Calculated properties

Task: estimate the PBEsol result for CaZnTeO5 in C2/c.
Answer: static dielectric constant 12.5

Task: estimate the TASK result for PdSe2Br2Cl4 in P-1.
Answer: hole mass (harmonic mean over directions) 1.628 m_e

Task: estimate the MACE-MPA-0 (machine-learned potential) result for Hf2PbSiO8 in Cmm2.
Answer: lowest optical phonon at the zone centre (negative if imaginary) 69.03 cm⁻¹

Task: estimate the TPSS result for TaNiGa in F-43m (remark: doubtful: the gap is so narrow that the bands may be inverted).
Answer: hole mass (harmonic mean over directions) 0.159 m_e